First-principles data

Mo(110), with half a layer of O in threefold hollows (2×1), surface Mo atom (bonded to 2 O and 10 Mo, and to C of the adsorbate; 1.0 Å below the adsorbate-free surface's top heavy atom; one of 2 alike) beside intact adsorbed CoCp(CO)2, coverage 0.89 per nm² / PBEsol ΔSCF on r2SCAN+rVV10 geometries (remark: its lab check passed, but had no case like this) / core-level Mo 3d5/2 binding energy (from the Fermi level, calibrated to one measured line) 228.18 eV / core-level Mo 3d5/2 binding-energy shift (relative to the substrate's own line) 0.29 eV